DFT results

Within r2SCAN+rVV10, the reaction Ge-Ge + CH3OH → Ge-OCH3 + H-Ge of one molecule with one Ge-Ge bond in a-GeSe (final (product) state at a representative Ge–Ge bond (2.47 Å), attacked Ge environment 2 Se + 2 Ge, leaving Ge environment 2 Se + 2 Ge at 91°, 102° and 151° to the bond) (remark: a learned potential made the glass; other bonds change too) is found to have a Bader charge of the attacked Ge of 1.00 e, a Bader charge of the leaving Ge of 0.85 e, a Bader charge of the molecule's O of -1.17 e and a Bader charge of the transferred H of -0.23 e.
Within r2SCAN+rVV10, the reaction Ge-Se + H2S → Ge-SH + H-Se of one molecule with one Ge-Se bond in amorphous GeSe2 (at one 2.44 Å bond picked for a low transition state, with the attacked Ge bonded to 2 Se, and the leaving Se to 2 Ge at an angle of 94° to the bond, with the molecule beside it, before it reacts) (remark: a learned potential made the glass) is found to have a Bader charge of the attacked Ge of 0.71 e, a Bader charge of the leaving Se of -0.54 e, a Bader charge of the molecule's S of 0.04 e and a Bader charge of the transferred H of -0.02 e.